Computed values

With PBE0-D3(BJ) on r2SCAN+rVV10 geometries, we obtain for the reaction Si-H + HCl → Si-Cl + H2 of one molecule with one Si-H bond in a-SiC:H (42 at.% H, Si$_{40}$C$_{44}$H$_{60}$) (at one 1.49 Å bond picked for a low transition state and for a low product, with the attacked Si bonded to 1 H and 3 C, and the leaving H to 1 Si) (remark: not checked against measurements; the glass is a bond-switching model) an energy of the molecule beside the bond before it reacts (relative to the free gas and the empty glass) of -0.01 eV.
Calculations on Mg-doped Rh(111) (one substitutional dopant, site 4.3 Å below the surface) with BEEF-vdW on rescaled rev-vdW-DF2 geometries (remark: the same calculation in rev-vdW-DF2 missed its lab check on pure metals) yield a substitution energy (Mg taken from solid Mg, Rh returned to solid Rh) of -0.65 eV.
With r2SCAN+rVV10, we obtain for C$_2$H$_4$ on unpassivated, bare Ir(111) (molecular adsorbate, areal density 0.98 nm⁻²) a net Bader charge on the adsorbate of -0.12 e and a work function change on adsorption of -0.42 eV.
Calculations on the gas-phase dissociative electron attachment e⁻ + n-C3F7I → n-C3F7⁻ + I (parent molecule: heptafluoro-1-iodopropane) with B2GP-PLYP-D3(BJ)//ωB97X-D3(BJ) (remark: not checked against measurements) yield a thermochemical threshold energy at 0 K of 0.20 eV.
With transition-state theory on optB88-vdW//r2SCAN+rVV10, we obtain for tricarbonyl(trimethylenemethane)ruthenium adsorbed on Ru(0001) with O adatoms occupying 25% of the hcp hollow sites in a (2×2) array (A = 1.01 nm² per cell) (remark: not checked against measurements) a Arrhenius activation energy of molecular desorption (250 °C) of 2.46 eV, a log10 of the rate constant of molecular desorption in s⁻¹ (150 °C) of -8.6, a log10 of the rate constant of molecular desorption in s⁻¹ (250 °C) of -3.0, a log10 of the rate constant of molecular desorption in s⁻¹ (350 °C) of 0.8 and a log10 of the rate constant of molecular desorption in s⁻¹ (450 °C) of 3.5.
With PBE0-D3(BJ), we obtain for gaseous Ru(PhEt)(chd) (PhEt: ethylbenzene, chd: 1,3-cyclohexadiene) a dipole moment of 1.98 D, a HOMO energy of -5.34 eV, a theoretical HOMO-LUMO gap of 5.06 eV, a zero-point energy of 745.1 kJ/mol, a standard entropy at 298 K of 487 J/(mol K) and a harmonic wavenumber of the strongest infrared band of 3016 cm-1.
Calculations on the aqueous-phase ligand substitution [Ru(H$_2$O)$_6$]²⁺ + C$_2$H$_4$NO$_2$⁻ → [Ru(C$_2$H$_4$NO$_2$)(H$_2$O)$_4$]⁺ + 2 H$_2$O (ligand, in any protonation state: glycinate) with PBE0-D3(BJ)/SMD//B3LYP-D4 with 12 explicit outer waters (remark: the same calculation in ωB97M-V/SMD missed its lab check; the method's mean absolute error on like measurements is 2.2 log units; a structure keeps a stray imaginary mode) yield a log10 of the binding constant at 25 °C of 12.3.
With r2SCAN-D4/SMD//B3LYP-D4 with 12 explicit outer waters, we obtain for the reaction [RuO$_2$(H$_2$O)$_4$]²⁺ ⇌ [RuO$_2$(OH)(H$_2$O)$_2$]⁺ + H$_2$O + H⁺ in aqueous solution (remark: the same calculation in ωB97M-V/SMD missed its lab check; the method's mean absolute error on like measurements is 2.6 log units; a closed shell was kept, though an open one is lower) a pKa at 25 °C of -5.4.
With RPBE//r2SCAN+rVV10, we obtain for the ligand transfer F* + SiHCl(CH3)2 → H* + SiFCl(CH3)2, which hands H to a top Al atom (originally bonded to 2 O and 2 F) on a-Al$_2$O$_3$ with 7.2 F/nm² (surface area of 1.11 nm² per cell) (remark: not checked against measurements; one patch of a glass that a learned potential made; the surface is metastable, as it has a lower form) an adsorption energy before reaction (negative if bound) of -0.05 eV, a reaction energy (from the separated reactants to the separated products) of 0.35 eV, a reaction energy (from the separated reactants to the adsorbed products, before desorption) of 0.56 eV and a desorption energy of the gaseous product of -0.21 eV.
With PW6B95-D3(BJ)//ωB97X-D3(BJ), we obtain for the gas-phase reaction Si(CH3)3(N(CH3)2) + Si(OH)(NH2)3 → Si(CH3)3(OSi(NH2)3) + HN(CH3)2 (second reactant: a molecular model of a silanol on nitride; surface modeled: silicon nitride) (remark: not checked against measurements) an activation enthalpy at 298 K (from separated reactants, singlet path) of 53.1 kJ/mol.
With B2GP-PLYP-D3(BJ)//ωB97X-D3(BJ), we obtain for the gas-phase dissociation HfCp(OH)3 → HfCp(OH)2 + OH (remark: not checked against measurements) a bond dissociation energy at 0 K of 5.38 eV.
With HSE06-D3//r2SCAN+rVV10, we obtain for GaCl3 adsorbed on bare Si(100), with buckled dimers (p(2×2)) (coverage 0.85 per nm², intact) (remark: the same calculation in r2SCAN+rVV10 missed its lab check; partly dissociated, with a bond stretched by over 18%; counts from the monomer, though the vapour can be largely dimers; at best metastable, as a reacted form is lower in r2SCAN+rVV10) an adsorption energy (negative if bound) of -2.66 eV.
Calculations on breaking of the Si–O bond in the SiO$_2$ model compound Si(OSiH$_3$)(OH)$_2$-OSiH$_3$ by HF combined with ethanoic acid under aqueous conditions (microsolvated by 3 additional H2O, c(preassociated etchant) = 1 mol/L, associative path) with ωB97M-V/SMD//B3LYP-D4 (remark: this method missed its lab check; in ωB97M-V/SMD it lies below a neighboring minimum, so is no barrier from that side) yield a Gibbs energy of the second transition state relative to the separated reactants (H transfer, 25 °C) of 36.4 kJ/mol and a Gibbs energy of the third transition state relative to the separated reactants (Si-O breaks, 25 °C) of 32.3 kJ/mol.
With HSE06 ΔSCF on r2SCAN geometries, we obtain for an In atom (neighbours O at 2.05, 2.14, 2.17, 2.32, 2.42 and 2.42 Å; nearest metal Zn at 3.19 Å; 2.65 Å from the defect) at interstitial H (charge +1; as a hydroxyl; nearest metals In at 2.6 Å, In at 2.7 Å, In at 2.7 Å, Zn at 2.8 Å and Ga at 3.2 Å) in amorphous mixed oxide of indium, gallium and zinc in the atomic proportions 2:1:1 (remark: not checked against measurements; a learned potential made the glass; without the cell's charged background, about 0.2 eV higher per unit of positive charge) a core-level In 3d binding-energy shift (relative to its element's mean in the defect-free film) of 0.68 eV.
With ωB97M-V//ωB97X-D3(BJ), we obtain for the gas-phase reaction FeF(CO)$_2$⁻ → Fe(CO)$_2$⁻ + F (remark: not checked against measurements; unsure, as CCSD(T) disagrees; spin-contaminated; a ground state's spin is unsure) a dissociation energy at 0 K of 5.87 eV.
Calculations on the reaction SiHCl3(g) → SiHCl2* + Cl* (dissociative adsorption) at the two atoms of one dimer (bare Ge and bare Ge) on otherwise H-covered Si0.5Ge0.5(001)-2×1, strained to the lattice of Si (−2.0%) (2.36 nm² cell) with transition-state theory on HSE06-D3(BJ)//r2SCAN+rVV10 with a ωB97M-V cluster correction (remark: r2SCAN+rVV10 missed its lab check on barriers; one random arrangement of the alloy) yield a log10 of the rate of crossing the barrier in s⁻¹ (from the gas at 1 Torr, per free site, 400 °C) of 0.4, a log10 of the rate of crossing the barrier in s⁻¹ (from the gas at 1 Torr, per free site, 600 °C) of 0.6, a log10 of the rate of crossing the barrier in s⁻¹ (from the gas at 1 Torr, per free site, 800 °C) of 0.7, a log10 of the rate of crossing the barrier in s⁻¹ (from the gas at 1 Torr, per free site, 1000 °C) of 0.9, a log10 of the rate constant of crossing the barrier in s⁻¹ (from the adsorbed state, 400 °C) of 7.2 and a log10 of the rate constant of crossing the barrier in s⁻¹ (from the adsorbed state, 600 °C) of 8.2.